compound	symmetry	system	theory	remark	result
a-InGaZnO (In:Ga:Zn = 3:1:1)	-	O atom (bonded to 1 In, 1 Ga and 1 Zn; 3.24 Å from the defect) at an O vacancy with one H 3.9 Å away (charge -1; as H on metal; the missing O was bonded to 2 In and 1 Zn; the metals nearest to the vacant site are Ga at 1.1 Å, Zn at 1.8 Å, Zn at 2.0 Å, In at 3.3 Å and Zn at 3.4 Å)	HSE06 on r2SCAN geometries	such values missed their lab check; a learned potential made the glass; it may ionize in a larger cell; metals trap two of the electrons, and in HSE06 such forms are almost never as stable as charge +1	quadrupole coupling C_Q of ¹⁷O 5.03 MHz
palladium silicide	P-62m	yttrium diffusion via vacancies, substituting for Pd, as a complex with a vacant Pd site	DFT (r2SCAN)	-	Bader charge of Y (in the lowest state) 1.74 e; magnetic moment of Y (in the lowest state) 0 μB; relaxation volume (in the lowest state) 4.7 Å³; shortest Y-Pd distance (in the lowest state) 2.84 Å; shortest Y-Si distance (in the lowest state) 2.92 Å
ligand redistribution TaBr5(g) + SiH(CH3)3(g) → TaHBr4(g) + SiBr(CH3)3(g)	-	-	ωB97X-D3(BJ)	-	activation entropy at 298 K and 1 bar (from separated reactants, singlet path) -172.9 J/(mol K); zero-point contribution to the activation enthalpy (from separated reactants, singlet path) 3.3 kJ/mol
Ru impurity at the (111) Σ7 twist grain boundary in fcc Cu	-	occupying Cu lattice sites, 0.86 solutes per nm²	r2SCAN + Landauer transport	this method missed its lab check on pure metals' clean boundaries; the solute hardly binds there; the solute's site lies off the boundary plane; the solute changed the boundary's structure; may not be converged	specific resistance added to the clean boundary's 0.137 fΩ m²; specific resistance 0.241 fΩ m²; mean electron reflection probability 21.2 %; Landauer conductance per area 0.8801 ×10¹⁵ S/m²
amorphous HfO2 with one added Sr atom	-	charge state +2, averaged over cells	DFT (r2SCAN)	not checked against measurements; a learned potential made the glass; a lower path may be missing; a saddle is unconfirmed; the glass settles at the lowest site, which raises the barrier	barrier to migrate 10 Å from its lowest site 6.25 eV
monoclinic ZrO2	P21/c	N on O's site next to Sc on Zr's site, in its lowest form at each charge	DD-r2SCAN	the pair may not be bound; its two charges lie on unlike sites or axes; not checked against measurements	transition level above valence band (+1/-2) 2.54 eV; pressure coefficient of the transition level's height above the valence band (+1/-2) 7 meV/GPa; pressure coefficient of the transition level's depth below the conduction band (+1/-2) -5 meV/GPa
indium gallium zinc oxide	R3m	beryllium incorporated on the gallium sublattice, ordered structure, +1 charge state	PBEsol (partly with r2SCAN force constants) + T-matrix	not checked against measurements; the defect's scattering is probably a little low; a charged defect's resonance can depend on the cell's size; the real, disordered material conducts heat much less well	lowest resonant phonon-scattering frequency (sharp or broad, from the scattering phase shifts) 2.1 THz
EtSH adsorbed on Ge(100)-(2×1), with one SH and one H on each dimer, and every SH on the same side of the row	-	coverage 0.78 per nm², intact	r2SCAN+rVV10	-	net Bader charge on the adsorbate 0.00 e; vacuum level shift on adsorption -0.05 eV